{"formula": "H atom in an interstitial position near the boundary between orthorhombic Hf₀.₅Zr₀.₅O₂(100) and amorphous Al₂O₃", "case": "0.1 Å into the amorphous Al2O3 from interface 1, bonded to 1 O at charge +1, bonded to 2 Al at charge -1, Fermi level at the VBM of orthorhombic Hf0.5Zr0.5O2, against H2 molecules", "xc": "DFT-HSE06", "remark": "one site in one model; the H stays a proton, with its electrons on the stack's own atoms; not checked against measurements", "ΔH_f (q = 0) [eV]": 1.99}
{"formula": "Ga diffusion in bulk hcp Ru", "xc": "DFT-PBEsol", "remark": "the same calculation in r2SCAN missed its lab check", "energy of Ga in the substitutional position above its ground-state configuration there [eV]": 0.00, "energy difference between the substitutional Ga–vacancy pair on Ru sites and the most stable state of Ga there [eV]": 2.69}
{"formula": "glassy GaF₃", "case": "reaction Ga(HCOO)* + 2 F* → Ga vacancy + GaF2(HCOO)(g) at a top Ga atom (originally bonded to 5 F), 1.39 nm² surface cell", "xc": "r²SCAN+rVV10", "remark": "not checked against measurements; one site of one small amorphous model", "energy required for desorption of the etch product [eV]": 3.08}
{"formula": "otherwise clean (101̄0)-oriented AlN surface", "case": "reaction H2O(g) + C2H5* → OH* + C2H6(g) (exchange with a surface group; the molecule's H atom bonds to the surface group's C atom, and the rest of the molecule stays on the surface) at a surface Al atom, next to an H-covered N atom, in-plane cell area 1.23 nm²", "xc": "RPBE//r²SCAN+rVV10", "remark": "not checked against measurements", "energy of reaction between isolated reactants and isolated products [eV]": -1.51}
{"formula": "amorphous In-Zn mixed oxide with a molar In-to-Zn ratio of 1:3", "case": "O atom (bonded to 2 In and 2 Zn; 2.83 Å from the defect) at an O vacancy (charge 0; the missing O was bonded to 2 In and 2 Zn; nearest metals In at 1.5 Å, In at 2.0 Å, Zn at 2.5 Å, Zn at 2.9 Å and Zn at 3.0 Å)", "xc": "DFT-r2SCAN", "remark": "such values missed their lab check; a learned potential made the glass; includes a lasting rearrangement of the glass", "¹⁷O quadrupolar coupling constant C_Q [MHz]": -3.25, "quadrupole asymmetry parameter η": 0.69}
{"formula": "the (101)[010] symmetric tilt grain boundary in β-Sn", "xc": "RPBE", "remark": "the same calculation in r2SCAN missed its lab check; may depend on the cell's size; sensitive to the k-points", "excess energy of the grain boundary per unit area [J/m^2]": 0.055}
{"formula": "bare Ir(111) surface", "case": "band of the symmetric Ir-N stretch of N bonded to two C and two Ir (mixed with the torsion of CH3 bonded to N; motion of the slab's own bonds; one mode per cell) at the reacting site after the step SiMe3* → SiMe2* + Me* (earlier: SiMe3(NMe2) dissociates at its bond to NMe2), cell area 1.0 nm²", "xc": "r²SCAN+rVV10", "remark": "not checked against measurements; the product may have lower forms", "infrared band strength per cell for out-of-plane polarisation [km/mol]": 0.4}
{"formula": "fluorinated β-Ga₂O₃ (010) surface with an F coverage of 11.6 nm⁻²", "case": "ligand transfer F* + CH3COCl → Cl* + CH3COF, which hands Cl to a top Ga atom (originally bonded to 3 F and 2 O), 1.37 nm² surface cell", "xc": "rev-vdW-DF2//r²SCAN+rVV10", "remark": "not checked against measurements; the ligand ends on another atom; the surface is metastable, as it has a lower form", "E(separated products) − E(most strongly bound state found) [eV]": 0.86}
{"formula": "Ag bulk diffusion in Mo (bcc)", "xc": "RPBE", "remark": "the same calculation in r2SCAN missed its lab check", "energy of Ag in the substitutional position above its ground-state configuration there [eV]": 0.00, "energy difference between the substitutional Ag–vacancy pair on Mo sites and the most stable state of Ag there [eV]": 2.28}
{"formula": "extra Zn atom at an interstitial site near the amorphous HfO₂/amorphous In₃GaZn₂O₈ interface", "case": "2.9 Å into the amorphous HfO2 from interface 2, bonded to 5 O at charge +2, Fermi level at the VBM of amorphous In3GaZn2O8, against hcp Zn", "xc": "DFT-HSE06", "remark": "one site in one model; a hybrid's energy for a metal is a doubtful reference; not checked against measurements", "ΔH_f (q = +2) [eV]": -5.23}
{"formula": "the reaction CH2N* → HCN* + H* on Al-terminated Ni2Al3(10-11)", "xc": "r²SCAN+rVV10//rev-vdW-DF2", "remark": "not checked against measurements", "ΔE_rxn (species adsorbed separately) [eV]": 0.20}
{"formula": "SiO₂ on (001) silicon (model 3)", "case": "Si dangling bond (backed by three Si, a centre of the Pb family) with As in place of the Si near the interface, depth in Si = 0.9 Å, relative to interface 1", "xc": "DFT-HSE06", "remark": "one site in one model; shallow levels aren't counted", "most stable charge state over the full Si bandgap [e]": 0.00}